Computed values

| formula | symmetry | system | theory | result | measured |
|---|---|---|---|---|---|
| chalcopyrite CuInS2 | I-42d | - | r2SCAN | crystal density 4.75 g cm⁻³; decomposition energy ΔEd (compound minus competing phases) -42 meV/atom; crystal binding energy relative to isolated atoms 3.69 eV per atom | density 4.75 g/cm³ (chalcopyrite) |
| hexagonal SrMgS2 | No. 186 | - | r2SCAN+rVV10 | crystal density 2.85 g cm⁻³; decomposition energy ΔEd (compound minus competing phases) 186 meV/atom; crystal binding energy relative to isolated atoms 4.39 eV per atom | - |
| Y2RuTe2 | I-42d | - | r2SCAN+rVV10 | crystal density 6.88 g cm⁻³; decomposition energy ΔEd (compound minus competing phases) 162 meV/atom; crystal binding energy relative to isolated atoms 5.20 eV per atom; D(EF) 0.10 per eV per atom | - |
| monoclinic Mg7Ag13 | No. 10 | - | r2SCAN | crystal density 7.31 g cm⁻³; decomposition energy ΔEd (compound minus competing phases) 36 meV/atom; crystal binding energy relative to isolated atoms 2.59 eV per atom; D(EF) 0.28 per eV per atom | - |
| BaFeO3 | P-3m1 | - | r2SCAN+U | crystal density 5.67 g cm⁻³; decomposition energy ΔEd (compound minus competing phases) 77 meV/atom | BaFeO3 (perovskite type): density 6.303 g/cm³ (X-ray cell volume) |
| tetragonal Fe6CoRh | No. 139 | - | r2SCAN | crystal density 8.56 g cm⁻³; decomposition energy ΔEd (compound minus competing phases) 19 meV/atom; crystal binding energy relative to isolated atoms 4.90 eV per atom; D(EF) 0.32 per eV per atom | - |
| hexagonal Ta2Ir2B5 | No. 187 | ISPIN = 1 | PBE | crystal density 13.72 g cm⁻³; crystal binding energy relative to isolated atoms 7.35 eV per atom; D(EF) 0.31 per eV per atom | - |
| P5N5Br10 | P1 | - | r2SCAN+rVV10 | crystal density 3.27 g cm⁻³; decomposition energy ΔEd (compound minus competing phases) 9 meV/atom; crystal binding energy relative to isolated atoms 3.23 eV per atom | P5N5Br10 (Pnma): density 3.182 g/cm³ (single crystal, X-ray) |